Simulation summary

formula; space group; system; method; remark; result
TiNb2Ga4; I4/mmm, #139; (101) facet, 4.2 Å thin film; GGA-PBEsol; -; γ_surf 1.65 J/m2
3R β-CuCNS; -; Sn at the Cu position, 1 of 8 replaced; PBEsol0; doubtful: differences from other cells or methods may come from unequal k-meshes, smearings or other settings; max. atomic spin moment ms 0.118 Bohr magnetons
Pd7AlGe2; I4/mmm, #139; (100) facet, 8.0 Å thin film; DFT-LDA; doubtful: it includes the strain energy of another functional's geometry; γ_surf 1.71 J/m2
ZnSiO3; Pnma; neutral Si vacancy, 40-atom cell, from the pure elements; r2SCAN meta-GGA; doubtful: the cells may differ in a second way, such as a distortion that only some of them made, so their differences needn't come from the stated change; energy of formation 12.80 eV
ordered Sn0.25Si0.75Se2; C2, #5; -; GGA-PBEsol; -; computed band-gap energy 1.42 eV
Y3GeTe2; Immm, #71; neutral vacant Te site, calculated in a cell of 30 atoms; GGA-PBEsol; -; density of electronic states g(E) within roughly 0.4 eV on either side of the Fermi level 0.366 states/eV per atom
Rb2NiBr5; I4mm; (100) surface, 14.9 Å film; GGA-PBEsol; -; total magnetic moment per atom 0.12 Bohr magnetons per atom
Ni3CuAl3; R3m, #160; -; EAM (force field); doubtful: it relaxed to a cell whose proportions differ from the given one's by over 8%; "elastic stiffness c44 30.23 GPa; Poisson's ratio νH in the Hill approximation 0.306; longitudinal wave velocity of the polycrystalline aggregate 4.380 km s⁻¹; vt (polycrystal) 2.314 km s⁻¹; Debye temperature from elastic constants 324.0 K"
K2WO3S; P-1; Ta substituting for W, 1 in 4; GGA-PBEsol; -; "net spin magnetization integrated over the cell 1 Bohr magnetons; max. atomic spin moment ms 0.388 Bohr magnetons"
Sc5AuAl4; P4/mmm; -; PET-OMAD-S (machine-learned potential); -; E_form -0.54 eV atom⁻¹
La3MnGaS7; P63, #173; neutral H in an interstitial position, 24-atom supercell, elemental reference states; r2SCAN meta-GGA; not the ground state; energy of formation 1.89 eV
Ca3TlN; Pm-3m, #221; Na at the Ca position, 1 of 24 replaced; GGA-PBEsol; doubtful; density of electronic states g(E) within roughly 0.4 eV on either side of the Fermi level 0.670 states/eV per atom
Hf4AuC2S; P-6m2, #187; N at the C position, 1 of 8 replaced; rev-vdW-DF2; -; density of electronic states g(E) within roughly 0.4 eV on either side of the Fermi level 0.424 states/eV per atom
ordered Ga0.375Al0.625P0.5As0.5; R3m, #160; neutral vacant Al site (site 3 of 5), calculated in a cell of 48 atoms; GGA-PBEsol; doubtful: the moment doesn't fit the electron count, so bands are partly filled on this k-mesh; "computed largest Eg near the Fermi energy 0.786 eV; computed E_gap (HOMO-LUMO) 0.000 eV"
HfZr2SiC4; P3m1, #156; -; HSE06 hybrid DFT; -; "cell parameter a 3.454 angstrom; lattice parameter c 11.38 angstrom; ρ_calc 6.170 g/cm³; mean nearest-neighbour distance 2.069 angstrom; min. internuclear distance 1.889 angstrom"
Cs2SnCl4Br2; I4/mmm, #139; (100) facet, 3.8 Å thin film; HSE06 hybrid DFT; -; computed direct band gap 3.932 eV